DFT results

When Ta3Ir4Al2Sb3 [P4/mmm] is calculated with r2SCAN+rVV10, the shear modulus is 50 GPa and the Young's modulus is 139 GPa.